Crystal  Space group  Case  Theory  Remark  Result
gaseous IrO(OH)⁻  -  doublet, anion of: hydroxooxoiridium  ωB97X-D3(BJ)  -  harm. freq. (mode 1/6, ascending) 56 1/cm; harm. freq. (mode 2/6, ascending) 268 1/cm; harm. freq. (mode 3/6, ascending) 618 1/cm; harm. freq. (mode 4/6, ascending) 690 1/cm; harm. freq. (mode 5/6, ascending) 980 1/cm; harm. freq. (mode 6/6, ascending) 3823 1/cm
silicon monovacancy near the interface of SiO2 with the (110) face of silicon  -  depth 2.9 Å in Si (interface 1), site coordinated by 4 Si  HISS  one site in one model; the same calculation in HSE06 missed its lab check  (0/-1) charge transition level above the Si VBM 0.94 eV
bulk Ru  P63/mmc  etch reaction Ru(s) + 2 HCl(g) + PMe3(g) → RuCl2(PMe3)(g) + H2(g)  rev-vdW-DF2//r2SCAN+rVV10  only r2SCAN+rVV10 has a lab check's verdict; another spin state is close in energy  overall reaction energy, normalised to the number of atoms removed 1.27 eV
amorphous mixed oxide of indium, gallium and zinc in the atomic proportions 2:1:2  -  Ga atom (neighbours O at 1.81, 1.81 and 1.89 Å; nearest metal Zn at 3.01 Å; 1.77 Å from the defect) with the most spin in its sphere at an O vacancy (charge +1; the missing O was bonded to 1 In, 1 Ga and 1 Zn; nearest metals Ga at 1.8 Å, Zn at 1.9 Å, In at 2.4 Å, Zn at 3.3 Å and Zn at 3.4 Å)  HSE06 on r2SCAN geometries  not checked against measurements; a learned potential made the glass; this method's Ga and In couplings were 30 to 70% too small in two measured radicals; the isotropic part lacks core polarization; this form is never the stable one in HSE06  A_iso(⁶⁹Ga) 758 MHz; smallest-magnitude principal value of the ⁶⁹Ga hyperfine tensor 704 MHz; ⁶⁹Ga hyperfine coupling A_yy (intermediate-magnitude principal value) 708 MHz; ⁶⁹Ga hyperfine principal value (largest in magnitude) 860 MHz
monoclinic hafnium dioxide  No. 14  Vac_{O}–In_{Hf}, charge +2, spin 1/2, on the O site with 3 Hf at a mean 2.08 Å, about C1 symmetry, nucleus: In with 6 O at 2.09 to 2.22 Å, part of the defect, 2.2 Å from the atom with the most spin  hybrid DFT (HSE06)  the isotropic part lacks core polarization  A(¹¹⁵In) principal value (smallest in magnitude) -122 MHz; indium-115 hyperfine tensor eigenvalue with the second-largest absolute value -127 MHz; largest-magnitude principal component of the indium-115 hyperfine interaction -131 MHz
iridium  No. 225  Ru diffusing by the vacancy mechanism, Ir-site substitutional–vacancy pair, vacancy also on the Ir site  DFT (r2SCAN)  -  Bader charge of Ru in the lowest-energy configuration 0.38 e; local magnetic moment on Ru in the most stable configuration 0.0 μB; defect-induced volume change upon relaxation, lowest-energy state -5.9 Å^3; minimum Ru-Ir distance in the ground state 2.70 angstrom
amorphous Al2O3 with 7.2 OH per nm²  -  Mo(CO)6 adsorbed on a full inhibitor layer of methanethiol (bound by MeSH + OH* → CH3S* + H2O; 4.5 per nm²), less one molecule per cell,, 1.11 nm² cell  HSE06-D3(BJ)//r2SCAN+rVV10  not checked against measurements; includes a rearrangement of the surface; one patch of a glass that a learned potential made; the slab has a lower form  molecular adsorption energy (negative if bound) -0.84 eV
diamond cubic Si  Fd-3m  N on Si's site, charge 0, spin 1/2, about C3v symmetry, nucleus: Si with 4 Si at 2.35 to 2.36 Å, 5.83 Å from the atom with the most spin, mean of 3 alike  hybrid DFT (HSE06)  the isotropic part lacks core polarization  ²⁹Si HFC A_xx (principal value of smallest magnitude) -15.5 MHz; ²⁹Si hyperfine parameter A_2 (principal values ordered by magnitude) -16.0 MHz; ²⁹Si HF tensor principal value A_ii (largest in magnitude) -21.7 MHz
polar o-ZrO2 with 6.25% of the cations replaced by La and 1.56% of the O sites left vacant as compensation  -  unstressed, one Zr30La2O63 SQS, uniform polarization inversion, polar → tetragonal → reversed polar  r2SCAN+rVV10  not checked against measurements  polarization switching barrier 47.1 meV per formula unit; reaction energy of polarization switching, E_final − E_initial, without dopant rearrangement 40.2 meV per formula unit; spontaneous polarisation along c, taken as half the switched charge 45.4 μC/cm2
N_O in amorphous In-Ga-Zn-O (In:Ga:Zn = 3:1:1)  -  O site with Ga–O = 2.00 Å and In–O = 2.19, 2.32, 2.34 Å before defect formation  hybrid DFT (HSE06)  a learned potential made the glass; not checked against measurements, and a related check on crystals missed; one site in one model  (+/-) transition level above the valence band 1.61 eV
the Pd adatom on Pd/Si-terminated Fe2P-type Pd2Si(11-21)  -  top atoms shifted to the lowest form found in the cut's own cell  PBEsol + transition-state theory with r2SCAN vibrations  the same calculation in r2SCAN missed its lab check on pure metals' adatoms; the vibrations may not be converged with the k-points; the crystal distorts easily, so it may depend on the cell; may be far off, as the crystal is nearly unstable; the path runs obliquely to this direction  decimal logarithm of the defect diffusivity in cm²/s for surface migration along [11-2] at 300 °C -7.3; common logarithm of the surface mass-transport product δD (cm³/s) for diffusion along [11-2] in stoichiometric material at 100 °C -30.6; common logarithm of the surface mass-transport product δD (cm³/s) for diffusion along [11-2] in stoichiometric material at 300 °C -23.0; common logarithm of the surface mass-transport product δD (cm³/s) for diffusion along [11-2] in stoichiometric material at 400 °C -20.9
TiSi2(131) surface step SiHCl3(ad) → SiCl3(ad) + H(ad) (Strukturbericht C54, Si/Ti-terminated, cell edges a < b < c)  -  -  rev-vdW-DF2  this method missed its lab check; further bonds break past the saddle  E_a from the adsorbed reactant 0.16 eV; E_a,app (from the gas-phase reactant) -0.82 eV
gas-phase dissociative ionization e⁻ + SeMeCl → SeCl + CH3⁺ + 2 e⁻  -  -  ωB97M-V//ωB97X-D3(BJ)  not checked against measurements  minimum energy thermochemically required for the reaction at 0 K 12.32 eV
a-SiO2 with a surface OH coverage of 4.1 per nm²  -  reaction O-H* + SiMe2(nBu)(NMe2) → O-SiMe2(nBu)* + HNMe2 (SiMe2(nBu)(NMe2) = butyl(dimethylamino)dimethylsilane), at a gas pressure of 10 Pa, in a 1.45 nm² simulation cell  transition-state theory on ωB97M-V//r2SCAN+rVV10  r2SCAN+rVV10 missed its lab check on sticking probabilities; one patch of a glass that a learned potential made; the slab has a lower form; with estimated vibrations  log10 of the net rate per site in s⁻¹ at 150 °C, ignoring competing reactions 2.6; log10 of the net rate per site in s⁻¹ at 250 °C, ignoring competing reactions 1.4; log10 of the net rate per site in s⁻¹ at 350 °C, ignoring competing reactions 0.6; log10 of the net rate per site in s⁻¹ at 450 °C, ignoring competing reactions 0.0
Pca2_1 Hf0.5Zr0.5O2 (101) slab in vacuum (4 cation layers)  -  polar along c, Hf and Zr ordered in alternate layers, positive face with 3 adsorbed H2O minus 1 H⁺, negative face with 3 adsorbed H2O plus 1 H⁺, all per 37 Å²  LDA on r2SCAN+rVV10 geometries  not checked against measurements  surface energy (mean of both faces, relative to the crystal and free H2O at 0 K) -0.45 J/m^2; total energy referenced to the bulk monoclinic (P21/c) crystal and isolated H2O molecules at T = 0 K -214.0 meV per cation; E(parent bulk) − E(monoclinic P21/c bulk) 43.3 meV per cation; H2O adsorption energy per cell relative to the bare film (negative = favorable) -10.863 eV
aluminum nitride  No. 186  PKA on the N sublattice, B4 (wurtzite) structure, knock-on atom with 4 bonds to Al, 192-atom box at 0 K, knock-on direction [-0.37 1 -0.63 0.32], 20° from aiming at a first neighbour, Al atom at forward distance 1.8 Å and lateral offset 0.7 Å, one simulation with 39.1 eV initial kinetic energy  HSE06 on r2SCAN geometries  not checked against measurements  excess potential energy ΔE_pot over the pristine lattice at the trajectory's highest-energy snapshot 30.42 eV
one Zn atom on free-standing monolayer 1H-NbS2 with one S vacancy in the upper face  -  where it lands from above, in a periodic sheet of 47 atoms  rev-vdW-DF2  -  E_vac − E_F on the atom's side 5.84 eV
gaseous ZrF(OH)3  -  -  PBE0-D3(BJ)  -  molecular dipole moment 3.18 D; HOMO energy level -9.07 eV; calculated ΔE_HOMO-LUMO 8.53 eV; vibrational zero-point energy 101.0 kJ mol⁻¹; S°_298 386 J/(mol K); harmonic ν̃ of the most intense IR band 4015 1/cm
borophosphosilicate glass with three B and two P to 14 Si (modelled as Si28B6P4O75)  -  one HF molecule, at one cell's bottleneck, in a ring of 6 Si, 1 B and 7 O atoms, centred 1.99 Å from the nearest atom of the undisturbed glass, closest contact H to O 1.60 Å  r2SCAN on r2SCAN+rVV10 geometries  not checked against measurements; the glass is a bond-switching model; for the intact gas, which may also react with the glass  energy barrier for permeation from the gas phase to the highest saddle point on the most favourable path through the glass 0.39 eV; E_TS − E_min for diffusion (TS: highest point of the easiest path through the glass, min: lowest-energy site) 0.79 eV
clean Mo(110) surface  -  reaction MoCp2H2 → MoH(C5H5)2* + H* (MoCp2H2 = bis(cyclopentadienyl)dihydridomolybdenum) at a full inhibitor layer of aniline (bound by aniline → C6H6N* + ½ H2; 2.6 per nm²), less one molecule per cell,, A = 1.54 nm² per cell  optB88-vdW//r2SCAN+rVV10  not checked against measurements  saddle-point energy relative to the isolated reactants -1.49 eV; reaction barrier from the adsorbed state 0.59 eV; ΔE_TS = E_TS(with inhibitor) − E_TS(without inhibitor), best site on each surface 1.26 eV; ΔE, separated reactants → adsorbed products -2.04 eV
the gas-phase dissociative electron attachment e⁻ + AlH(nPr) → AlH + nPr⁻  -  -  B2GP-PLYP-D3(BJ)//ωB97X-D3(BJ)  not checked against measurements  minimum energy thermochemically required for the reaction at 0 K 1.89 eV
interstitially C-doped Σ9 (221)[1-10] STGB in RuAl (structure type CsCl)  -  3.75 at/nm² of solute  r2SCAN + Landauer transport  this method missed its lab check on pure metals' clean boundaries; the solute changed the boundary's structure; may not be converged  ΔRA relative to the clean boundary 0.653 fΩ m²; area-normalized resistance 1.50 fΩ m²; mean electron reflectivity 67.5 %; Landauer G/A 0.4488 ×10¹⁵ S/m²
tetragonal (P42/nmc) ZrO2:La with La at a cation-site fraction of 6.25% and compensating V_O at an O-site fraction of 1.56%  -  -2% biaxial strain relative to the polar phase's (001) plane, lowest-energy orientation for this phase, one Zr30La2O63 SQS cell  r2SCAN+rVV10  not checked against measurements  pseudocubic lattice parameter, shortest axis 4.985 angstrom; intermediate pseudocubic lattice parameter 5.194 angstrom; longest pseudocubic lattice parameter 5.255 angstrom
CH3N(C)CH2C(CH2)O adsorbed on Ni(111)  -  -  rev-vdW-DF2  -  shortest C–Ni bond length between adsorbate and surface 1.84 angstrom; shortest O–Ni bond length between adsorbate and surface 1.94 angstrom; d_max(C-N) within the adsorbate 1.47 angstrom; longest C–C bond in the adsorbed species 1.53 angstrom; carbon–oxygen bond length in the adsorbate 1.32 angstrom